Computed values

compound & symmetry & case & method & remark & result \\
\hline
polar orthorhombic (Pca21) ZrO2 with Ce on 12.5% of the cation sites & - & (111) film at +2% biaxial strain, one quasi-random Zr28Ce4O64 cell & r2SCAN+rVV10 & - & mean in-plane stress (positive if tensile) 5.9 GPa \\
thermal atomic layer deposition of HfSi on the silicon-terminated HfSi(210) surface (lattice parameters b < c < a) using HfCl4 followed by SiH2Cl2 & - & doses: 10 Pa for 2 s then 100 Pa for 10 s, with 5 s purges & a mean-field microkinetic model on RPBE//rev-vdW-DF2 (worse than guessing on published processes) & this model missed its lab check; some by-products' volatility is assumed; no growth of HfSi; that may be false, as this functional puts deposition too far uphill & net Hf growth per cycle (100 °C) 0.00 atoms/nm²; net Si growth per cycle (100 °C) 0.00 atoms/nm²; net Hf growth per cycle (200 °C) 0.00 atoms/nm²; net Si growth per cycle (200 °C) 0.00 atoms/nm²; net Hf growth per cycle (300 °C) 0.00 atoms/nm²; net Si growth per cycle (300 °C) 0.00 atoms/nm² \\
a-Ga2O3 & - & O atom (bonded to 4 Ga at 1.91 to 2.11 Å), quenched sample no. 7, free of defects & HSE06 on r2SCAN geometries & such values missed their lab check; a learned potential made the glass & quadrupole coupling C_Q of ¹⁷O 2.24 MHz \\
an extra Sb atom in amorphous AlN & - & charge -1, mean over cells' lowest sites & r2SCAN & this method missed its lab check; a learned potential made the glass & distance from Sb to its nearest atom 2.15 Å \\
initially bare tetragonal SrTiO3(001), SrO-ended, after adsorbing 14.9 HF per nm² & - & 1.21 nm² cell & r2SCAN+rVV10 & a rebuilt layer, which a real surface needn't reach & mean Bader charge (added H bonded to 1 O) 0.64 e; mean H-O bond length (added H bonded to 1 O) 0.983 Å \\
tungsten & Im-3m, no. 229 & ordered alloy with As on 1 of 16 W sites, neutral W15As supercell, space group Pm-3m, uniaxial tension along [100], transverse stresses relaxed & PBEsol & - & true tensile stress (at 15% tensile strain) 23.2 GPa; true tensile stress (at 17.5% tensile strain) 20.8 GPa \\
HfZrO4 & Pc & Ga on Hf's site next to a vacancy of O, polar orthorhombic phase, Hf and Zr in alternate (001) planes, charge -2, spin 1/2, on the O site with 2 Hf and 1 Zr at a mean 2.11 Å, about C1 symmetry, nucleus: O with 2 Zr at 2.10 to 2.15 Å and 1 Hf at 2.14 Å, 4.08 Å from the atom with the most spin & DD-PBE0 on HSE06 geometries & - & isotropic ¹⁷O hyperfine coupling a -13.2 MHz; axial ¹⁷O hyperfine coupling b (A∥ = a + 2b) -1.78 MHz; quadrupole coupling eQVzz/h of ¹⁷O -1.24 MHz; net spin on the atom (in its Voronoi cell) 0.014 electrons \\
Si vacancy near the interface in a HfO2/SiO2/Si0.5Ge0.5(001) stack, Si0.5Ge0.5 strained to Si & - & interface 1 (SiO2 on the upper (001) face of Si0.5Ge0.5), 7.4 Å into Si0.5Ge0.5, bonded to 4 Si & TASK & one site in one model; the defect moves or rebonds away from this site; its rebonding leaves an atom further out short of a bond; not converged with the cell's size; the same calculation in HSE06 missed its lab check & transition level above valence band of Si0.5Ge0.5 (+1/-2) 0.17 eV \\
near-interface Se vacancy with one extra H atom in the a-Al2O3/1L WSe2 stack & - & 1L-WSe2 side of interface 1, defect-interface separation 1.6 Å & HSE06+D3(BJ) & one site in one model; shallow levels aren't counted; the passivant doesn't stay bonded at the defect; includes a wider rearrangement of the stack; the defect moves or rebonds away from this site; its depth differs with its charge & stable charge with the Fermi level at the VBM of monolayer WSe2 1 e; stable charge with the Fermi level at the CBM of monolayer WSe2 -1 e \\
SiH2N(CH3)2–H bond-breaking step SiH3N(CH3)2* → SiH2N(CH3)2* + H* on Si-terminated t-MoSi2(112) with 2.4 (CH3)3CN nm⁻² preadsorbed & - & 1.65 nm² of surface per periodic cell & r2SCAN+rVV10//rev-vdW-DF2 & the same calculation in rev-vdW-DF2 missed its lab check on clean surfaces' barriers; it binds differently on the clean surface; the clean surface's cell may differ in width & energy of the transition state less that on the clean surface, both relative to the gas 1.75 eV \\
HfO2/Ge(001) & - & added Cl atom (bonded to 1 Ge at 2.11 Å; 0.9 Å into the amorphous HfO2 from the interface) at a Ge dangling bond (backed by two Ge and one O) with added Cl (charge 0; 0.1 Å into the amorphous HfO2 from the interface) in a stack & PBEsol ΔSCF on HSE06 geometries & atoms' shifts narrowly missed their lab check; one small model of the interface & core-level Cl 2p3/2 binding energy (from the valence band maximum of Ge, calibrated to one measured line) 198.74 eV \\
the aqueous oxidation of the Si-Si bond of SiH(SiH3)(OH)-SiH3 (a cluster model of silicon) by H2O2 with HF & - & 3 further explicit waters, etchant at 1 mol/L, its parts already together, one-step oxidation & ωB97M-V/SMD//B3LYP-D4 & this method missed its lab check; the change with temperature is unreliable & Gibbs energy barrier at 80 °C (largest rise from the reactants or any minimum reached first) 108.5 kJ/mol; log10 of the Eyring rate per bond in s⁻¹ (80 °C, 1 mol/L of preassociated etchant) -3.2 \\